{"compound": "MnNbTe2", "space_group": "Cmce", "method": "r2SCAN+rVV10", "net spin moment [μ_B/atom]": 0.00}
{"compound": "Hf2Rh3Al9", "space_group": "C2/c", "method": "r²SCAN", "DOS at EF [per eV per atom]": 0.11}
{"compound": "La₂Ir₂In", "space_group": "#127", "method": "r²SCAN", "reflectance at 450 nm [%]": 55, "reflectance at 550 nm [%]": 57, "reflectance at 633 nm [%]": 58, "reflectance at 650 nm [%]": 60}
{"compound": "BaAgZnIn₂", "space_group": "#44", "method": "r²SCAN", "In 5s orbital occupancy per atom": 1.4, "band center ε_5s − EF of occupied In states [eV]": -5.50, "In 5p orbital occupancy per atom": 2.7, "band center ε_5p − EF of occupied In states [eV]": -2.33}
{"compound": "C₂₂H₂₄N₂O₆", "space_group": "#2", "method": "HSE", "theoretical direct band gap [eV]": 2.64, "theoretical Eg (with SOC) [eV]": 2.26}
{"compound": "Cu₂PdTe₆", "space_group": "#162", "method": "r2SCAN+rVV10", "volume-specific absorption cross-section σ_abs/V of a small sphere in H₂O (400–700 nm) [μm²/μm³]": 15, "volume-specific absorption cross-section σ_abs/V of a small sphere in H₂O (700–1350 nm) [μm²/μm³]": 2.1}
{"compound": "Tl₃PuBr₂Cl₆", "space_group": "#12", "method": "r2SCAN+rVV10", "average volume per atom [Å³ per atom]": 32.4}
{"compound": "Ir₃InAl₂", "space_group": "#123", "method": "r²SCAN", "principal EFG component Vzz at the In site [×10²¹ V/m²]": -5.13, "EFG asymmetry (In)": 0.00, "In quadrupolar coupling constant CQ (absolute value) [MHz]": 95.8, "highest In NQR frequency [MHz]": 16.0, "principal EFG component Vzz at the Al site [×10²¹ V/m²]": -0.12, "EFG asymmetry (Al)": 0.00}
{"compound": "Ca₂P", "space_group": "#225", "method": "r2SCAN+rVV10", "elastic modulus c11 [GPa]": 118, "elastic modulus c12 [GPa]": 15.2, "elastic modulus c44 [GPa]": 21.9}
{"compound": "Ag₅BiS₄", "space_group": "#71", "method": "r2SCAN shifted to the HSE06 gap", "na(589 nm)": 3.70, "RI at 589 nm (along b)": 3.89, "refractive index along the c axis at 589 nm": 3.67}
{"compound": "Ba₂MgAg₄Ge₃", "space_group": "#115", "method": "r²SCAN", "principal EFG component Vzz at the Ba site [×10²¹ V/m²]": 3.57, "EFG asymmetry (Ba)": 0.77, "Ba quadrupolar coupling constant CQ (absolute value) [MHz]": 20.4, "highest Ba NQR frequency [MHz]": 11.2, "principal EFG component Vzz at the Mg site [×10²¹ V/m²]": 1.23, "EFG asymmetry (Mg)": 0.00}
{"compound": "SrCaPCl", "space_group": "#156", "method": "r2SCAN+rVV10", "me* [mₑ]": 0.74}
{"compound": "CsPbMnCl6", "space_group": "P1", "method": "r2SCAN+U+rVV10", "Mn–Cl nearest-neighbor distance [Å]": 2.25, "Pb–Cl nearest-neighbor distance [Å]": 2.74, "Cs–Cl nearest-neighbor distance [Å]": 3.40}
{"compound": "TaV₂AuN", "space_group": "#123", "method": "r²SCAN", "V–N nearest-neighbor distance [Å]": 2.02, "Ta–N nearest-neighbor distance [Å]": 2.10, "Ta–Au nearest-neighbor distance [Å]": 2.85}
{"compound": "TaCrB", "space_group": "#62", "method": "r²SCAN", "theoretical E_gap [eV]": 0.00}
{"compound": "(NH₄)₂Zn₅(HPO₃)₆·4H₂O", "space_group": "#2", "method": "r2SCAN+rVV10", "ΔEf [eV/atom]": -1.40}